Simulation summary

## Cl-terminated Si(100)-(2×1) (one Cl per dimer atom), etch step (*Si)2(*SiCl)SiCl + H2O(g) + H2O(g) → (*Si)2(*SiCl)Si(OH) + HCl(g) + H2O(g) (H2O replacing Cl, with a second H2O as the proton's relay), lateral cell size: 1.18 nm²
HSE06-D3(BJ)//r²SCAN+rVV10 results
remark: not checked against measurements
total adsorption energy of the two co-adsorbed reactants (negative for exothermic adsorption): -0.43 eV
overall reaction energy (isolated reactants to isolated products): 0.22 eV
ΔE (separated reactants → adsorbed products): -0.54 eV
desorption energy E_des of both gas-phase products: 0.76 eV

## wurtzite gallium nitride, S(N) center, +1 charge state, 1 × 10²⁰ defects per cm³, at 300 K within the relaxation time approximation, excluding scattering by free carriers
r²SCAN + T-matrix and Boltzmann transport results
remark: this method missed its lab check on dopants that give free carriers; the defect's scattering is probably a little low
50% accumulation frequency of the lattice thermal conductivity: 2.4 THz
MFP below which phonons contribute 50% of the lattice thermal conductivity: 740 nm

## gaseous TiCl3(OPh), name: trichloro(phenoxo)titanium
binary-encounter-Bethe (BEB) theory on Hartree-Fock orbitals with an ωB97M-V threshold results
remark: not checked against measurements; Hartree-Fock's electronic state may differ from DFT's
total electron-impact ionization cross section at 10 eV: 0.196 Å²
total electron-impact ionization cross section at 12 eV: 0.843 Å²
total electron-impact ionization cross section at 15 eV: 2.78 Å²
total electron-impact ionization cross section at 20 eV: 8.10 Å²
total electron-impact ionization cross section at 30 eV: 15.9 Å²
total electron-impact ionization cross section at 50 eV: 22.7 Å²

## single gas-phase pair of neutral Br and Sn atoms, lowest-energy electronic solution found, head-on encounter, energy as ECM
scalar-relativistic Hartree-Fock results
remark: not checked against measurements
distance of closest approach r0 at E = 1000 eV: 0.674 Å
distance of closest approach r0 at E = 3000 eV: 0.4745 Å

## perovskite compound LaScO3, (001) thin film, -1% in-plane biaxial strain, P21/m, pseudocubic setting with a ≤ b, single domain, clamped cell, 0 K
GGA-PBEsol results
remark: not checked against measurements
large-signal out-of-plane permittivity over ±1 MV/cm: 32.8
out-of-plane induced polarization at 1 MV/cm: 2.81 μC cm⁻²
out-of-plane Wst at 1 MV/cm: 1.42 J/cm³

## flake-C10 adsorbed on Ir(111), flake-C10: two fused rings of six bare carbon atoms
optB88-vdW//rev-vdW-DF2 results
remark: the same calculation in rev-vdW-DF2 missed its lab check
E_f (vs. CH4(g), H2(g)): 17.94 eV

## ditantalum nitride in P-31m, trigonal, Si impurity, chemical-potential range limited by precipitation of the pure elements or by vacancies forming spontaneously, without other compounds as competing phases
optB86b-vdW on r²SCAN geometries results
remark: not checked against measurements
equilibrium Ea for interstitial diffusion from the ground-state site, Ta-rich: 4.06 eV
equilibrium Ea for interstitial diffusion from the ground-state site, N-rich: 4.85 eV

## an isolated pair of neutral Rb and Ag atoms, lowest electronic state found, spin-unrestricted
scalar-relativistic r²SCAN results
⟨S²⟩ value at R = 0.7 Å: 2.01
⟨S²⟩ value at R = 0.8 Å: 0.00
⟨S²⟩ value at R = 0.9 Å: 0.00
⟨S²⟩ value at R = 1 Å: 0.00
⟨S²⟩ value at R = 1.1 Å: 0.00
⟨S²⟩ value at R = 1.2 Å: 0.00

## beta-Si3N4 in P63/m, Pd on Si's site, with the pure elements as reservoirs
HSE06 hybrid DFT results
remark: a hybrid suits this metal reservoir poorly; not checked against measurements
formation energy ΔEf with the Fermi level at the center of the bandgap: 7.55 eV
ground-state defect charge for EF − EV = Eg/2: -2 e
E_f(q = +1, EF = E_VBM): 8.85 eV
E_f(q = 0, EF = E_VBM): 9.22 eV
E_f(q = -1, EF = E_VBM): 10.65 eV
E_f(q = -2, EF = E_VBM): 13.31 eV

## (001) silicon with a nitrided SiO2 dielectric, O atom (bonded to 2 Si at 1.63 to 1.65 Å with an angle of 153°; 3.2 Å from the defect's centre; 0.9 Å into the amorphous SiO2 from the interface) at an N dangling bond (backed by two Si) with Se in place of the N (charge 0; 2.1 Å into the amorphous SiO2 from the interface) in a stack
r²SCAN ΔSCF on HSE06 geometries results
remark: atoms' shifts narrowly missed their lab check; one small model of the interface
O 1s CLS vs. mean BE inside defect-free a-SiO2: -0.69 eV

## 2-atom Au cluster on the bare, p(2×2)-reconstructed Ge(100) surface with buckled dimers, no reaction with the surface
HSE06+D3(BJ)//r²SCAN+rVV10 results
remark: the same calculation in r2SCAN+rVV10 missed its lab check; may include a change of the surface itself
energy of the heaped or upright form less the flat-lying form: 1.64 eV

## amorphous In-Ga-Zn oxide (In:Ga:Zn = 5:1:6), O atom (bonded to 2 In, 1 Ga and 1 Zn; 3.12 Å from the defect) at interstitial H (charge -1; as a hydroxyl; nearest metals Zn at 2.4 Å, Zn at 2.5 Å, In at 2.5 Å, Zn at 2.5 Å and In at 2.9 Å)
HSE06 on r²SCAN geometries results
remark: such values missed their lab check; a learned potential made the glass; metals trap two of the electrons, and in HSE06 such forms are almost never as stable as charge +1; includes a lasting rearrangement of the glass; the sign means little, as η is near 1
¹⁷O quadrupole coupling constant (C_Q): -2.01 MHz

## the reactant complex of the gas-phase reaction Ru(chd)(CO)2 + Si(NH2)4 → RuH(NHSi(NH2)3)(chd)(CO)2, singlet; second reactant: a molecular model of an amino group; surface modeled: silicon nitride; chd: 1,3-cyclohexadiene
ωB97M-V//ωB97X-D3(BJ) results
remark: not checked against measurements
enthalpy relative to the separated reactants at 298 K: -107.6 kJ/mol

## NbF5 on clean Cu(111), molecularly adsorbed at 1.14 per nm²
r²SCAN+rVV10 results
remark: this method missed its lab check; counts from the monomer, though the vapour can be largely dimers
adsorption energy (negative if bound): -0.57 eV

## gas-phase reaction Zr(MeCp)F3 → Zr(MeCp)F2 + F
a collision-limit estimate on ωB97M-V//PBE0-D3(BJ) results
remark: not checked against measurements
upper-limit estimate of log10(k∞ / s⁻¹) at T = 200 °C: -51.8
upper-limit estimate of log10(k∞ / s⁻¹) at T = 300 °C: -39.7
upper-limit estimate of log10(k∞ / s⁻¹) at T = 400 °C: -31.3

## Y adsorbed on free-standing single-layer InSe
rev-vdW-DF2 results
remark: the same atoms are lower as another defect; not checked against measurements
E_f (q = 0) vs. hcp Y: 0.65 eV

## Co monomer on Ta(110) with a quarter of the first-layer atoms replaced by In
r²SCAN+rVV10 results
remark: this method missed its lab check on metal adatoms; functionals disagree on its spin; the added element's arrangement is assumed
adsorption energy referenced to the isolated gas-phase atom (negative if bound): -4.258 eV

## CH3N adsorbate on the Al/Ni-terminated NiAl(110) facet
optB88-vdW//rev-vdW-DF2 results
remark: the same calculation in rev-vdW-DF2 missed its lab check
formation energy E_f with respect to gaseous CH4, NH3 and H2: 0.41 eV

## cubic diamond (carbon), B(C) center, defects of charge -1 at 1 × 10²⁰ cm⁻³, no scattering by free electrons or holes
PBEsol (partly with r²SCAN force constants) + T-matrix and Boltzmann transport results
remark: the same calculation in r2SCAN missed its lab check on dopants that give free carriers
average inverse relaxation time for phonon-defect scattering at 4 THz: 0.0064 ns⁻¹
average inverse relaxation time for phonon-defect scattering at 6 THz: 0.032 ns⁻¹
average inverse relaxation time for phonon-defect scattering at 8 THz: 0.11 ns⁻¹
average inverse relaxation time for phonon-defect scattering at 12 THz: 0.67 ns⁻¹
average inverse relaxation time for phonon-defect scattering at 16 THz: 4.9 ns⁻¹
average inverse relaxation time for phonon-defect scattering at 24 THz: 8.6 ns⁻¹

## OH-terminated amorphous Al2O3 (7.2 OH nm⁻²), reaction O-H* + HfCl4 → O-HfCl3* + HCl at a full inhibitor layer of butylphosphonic acid (bound by BuPO3H2 + OH* → PC4H10O3* + H2O; 5.4 per nm²), less one molecule per cell,, surface cell area 1.11 nm², p = 10 Pa
transition-state theory on ωB97M-V//r²SCAN+rVV10 results
remark: not checked against measurements; from a constrained structure, not a true saddle; one patch of a glass that a learned potential made; the products lie above the transition state; the reference layer relaxed to a lower form; the slab has a lower form; the top may be a constrained point on the way into the layer; with estimated vibrations
log10(r_net / s⁻¹) per site at 150 °C, competing reactions neglected: 1.8
log10(r_net / s⁻¹) per site at 250 °C, competing reactions neglected: 1.4
log10(r_net / s⁻¹) per site at 350 °C, competing reactions neglected: 1.1

## gaseous Fe(CO)4(OH2), name: aquatetracarbonyliron
ωB97M-V//ωB97X-D3(BJ) results
remark: not checked against measurements; the double hybrid and the other functionals disagree
IP_vert: 7.43 eV
adiabatic ionization energy: 6.44 eV
EA (vertical): 0.45 eV
EA_ad (anion is a loosely bound fragment complex): 1.88 eV

## amorphous MoO3 with 4.1 × 10¹⁴ OH/cm² (model of Mo native oxide), reaction MoO2Cl2 → MoO2Cl* + Cl*, surface cell area 1.46 nm², p = 10 Pa
transition-state theory on rev-vdW-DF2//r²SCAN+rVV10 results
remark: this method missed its lab check on sticking probabilities; a lower path may exist; from a constrained structure, not a true saddle; one patch of a glass that a learned potential made; with estimated vibrations
common logarithm of the forward reaction rate coefficient (per second, from the adsorbed state) at 250 °C: 9.2

## single gas-phase pair of neutral Sc and Ir atoms, lowest-energy state found, with respect to the isolated atoms
scalar-relativistic LDA results
remark: not checked against measurements
two-body interaction energy at 0.3 Å separation: 9109.6 eV
two-body interaction energy at 0.35 Å separation: 6095.5 eV
two-body interaction energy at 0.4 Å separation: 4179.1 eV
two-body interaction energy at 0.45 Å separation: 2931.5 eV
two-body interaction energy at 0.5 Å separation: 2110.2 eV
two-body interaction energy at 0.6 Å separation: 1162.8 eV

## amorphous In-Ga-Zn-O (In:Ga:Zn = 1:1:2), interstitial H (charge 0; as H on metal; nearest metals Zn at 1.8 Å, Zn at 1.8 Å, Ga at 2.5 Å, Zn at 2.9 Å and Zn at 3.0 Å)
r2SCAN meta-GGA results
remark: not checked against measurements; a learned potential made the glass; the structure isn't a minimum in HSE06; this form is never the stable one in HSE06
RMS field spread σB of the whole In, Ga and H EPR hyperfine pattern about its center of gravity: 14.1 mT
overall ESR hyperfine broadening from In, Ga and H nuclei (standard deviation σ, single dominant nucleus excluded): 2.6 mT
PR_spin (fraction of cell, ≈160 atoms): 0.050